{"compound": "ReNbS2Se2", "space_group": "P-6m2", "system": "-1.5% biaxial strain in the (0001) plane", "method": "r²SCAN+D3(BJ)", "lattice parameter a [Å]": 3.300, "cell parameter along the c axis [Å]": 12.31, "crystal density [g/cm^3]": 7.169, "mean NN distance [Å]": 2.479, "shortest S–neighbor distance in the first coordination shell [Å]": 2.393, "longest S bond length in the first coordination shell [Å]": 2.393}
{"compound": "Zn4MgHf", "space_group": "Pmma", "method": "PET-MAD-S 1.6 (machine-learned potential)", "cell volume per atom [Å^3/atom]": 16.1}